Computed values

Crystal	Space group	Method	Result
HfRhPt6	P4/mmm	r2SCAN meta-GGA	magnetic moment 0.24 μB/atom
Hf4GeP	P4/mcc	r2SCAN meta-GGA	calculated E_g 0.00 eV
Mg2Sn3O8	P63mc	r2SCAN meta-GGA	Sn-site V_zz 10.6 ×10²¹ V/m²; (V_xx − V_yy)/V_zz at the Sn site 0.26
Mn4O7F	P1	HSE06 hybrid DFT	max abs(m) in Mn atomic spheres 3.26 μ_B
InGa3Sn3	P63/m	r2SCAN meta-GGA	total DOS at the Fermi energy calculated with SOC 0.48 per eV per atom
FePd2Pt	P4/mmm	r2SCAN meta-GGA	real part ε_1 of the complex permittivity for 633 nm light -11; ε_2 at 633 nm 34
Cs3LaBi2Se6	C2/m	r2SCAN+rVV10	average volume per atom 34.3 Å³ per atom
MgZnGa	P-6m2	r2SCAN meta-GGA	volume-normalised absorption cross-section of a small spherical particle in water over 400–700 nm 10 μm²/μm³; volume-normalised absorption cross-section of a small spherical particle in water over 700–1350 nm 3.1 μm²/μm³